Calculated properties

Task: estimate the DFT (r2SCAN) result for triclinic Na2Ba2UO2S4 (space group P-1, #2).
Answer: phonon cutoff frequency 731 cm-1, highest Γ-point LO phonon wavenumber 724 cm-1, centroid of the phonon DOS 197 cm-1, T_D derived from the average phonon frequency 378 K, max. phononic bandgap width 281 cm-1 and zero-point energy (ZPE) 36.7 meV per atom